crystal, theory, result
AlxGa1−xSb (x = 0.1875)/Al0.5625Ga0.4375As0.4375Sb0.5625 interface on a (001) GaSb substrate, HSE06 + SOC, conduction-band offset (Al0.5625Ga0.4375As0.4375Sb0.5625 minus Al0.1875Ga0.8125Sb) -0.0170 eV; valence-band offset (Al0.1875Ga0.8125Sb minus Al0.5625Ga0.4375As0.4375Sb0.5625) 0.274 eV; theoretical band gap of Al0.1875Ga0.8125Sb 0.800 eV; theoretical band gap of Al0.5625Ga0.4375As0.4375Sb0.5625 1.06 eV
InAs/Al0.625Ga0.375As0.3125Sb0.6875 interface on a (001) InP substrate, HSE06 + SOC, conduction-band offset (Al0.625Ga0.375As0.3125Sb0.6875 minus InAs) 1.16 eV; valence-band offset (InAs minus Al0.625Ga0.375As0.3125Sb0.6875) -0.197 eV; theoretical band gap of InAs 0.319 eV; theoretical band gap of Al0.625Ga0.375As0.3125Sb0.6875 1.28 eV
CdSe/MgSe1−xTex (x = 0.75) interface on a (001) ZnTe substrate, HSE06 + SOC, conduction-band offset (MgSe0.25Te0.75 minus CdSe) 1.57 eV; valence-band offset (CdSe minus MgSe0.25Te0.75) -0.216 eV; theoretical band gap of CdSe 1.38 eV; theoretical band gap of MgSe0.25Te0.75 2.73 eV
In0.375Ga0.625As0.4375Sb0.5625/In0.5625Al0.4375As0.6875Sb0.3125 interface on a (001) InAs substrate, HSE06 + SOC, conduction-band offset (In0.5625Al0.4375As0.6875Sb0.3125 minus In0.375Ga0.625As0.4375Sb0.5625) 0.239 eV; valence-band offset (In0.375Ga0.625As0.4375Sb0.5625 minus In0.5625Al0.4375As0.6875Sb0.3125) 0.320 eV; theoretical band gap of In0.375Ga0.625As0.4375Sb0.5625 0.323 eV; theoretical band gap of In0.5625Al0.4375As0.6875Sb0.3125 0.882 eV